DFT results

Formula & Case & Method & Remark & E$_{B}$(F 1s) (adsorbate-free surface E$_{vac}$ = 0, calibrated to one experimental line) [eV] \\
\hline
hydroxylated monoclinic HfO2(-111), with 2.3 terminal OH and 2.3 bridging OH per nm² & F atom (bonded to N; one of 3 alike) of intact adsorbed NF3, coverage 0.76 per nm² & PBEsol ΔSCF on r²SCAN+rVV10 geometries & its lab check passed, but had no case like this; at best metastable, as a reacted form is lower; less sure, as electrons probably drifted into a level that the hole pulls down & 693.49 \\
hydroxylated α-Al2O3(0001), with 15.3 bridging OH per nm² & F atom (in F5Mo; bonded to Mo; accepting an H bond from O; one of 4 alike) of the adsorbed product of the step O-H* + MoF6 → O-MoF5* + HF, coverage 0.73 per nm² & PBEsol ΔSCF on r²SCAN+rVV10 geometries & its lab check passed, but had no case like this; the product may have lower forms; less sure, as electrons probably drifted into a level that the hole pulls down & 689.82 \\
amorphous SiO2 with 4.1 Si-CH3 per nm² & F atom (bonded to C of the surface) of reacted ClF3 (split into ClF (with no bond to the surface), CH3F (with CH3 from the slab, with no bond to the surface) and F (on Si)), coverage 0.69 per nm² & HSE06 ΔSCF on r²SCAN+rVV10 geometries & its lab check passed, but had no case like this; one small patch, and a learned potential made the glass; other products may be lower & 691.14 \\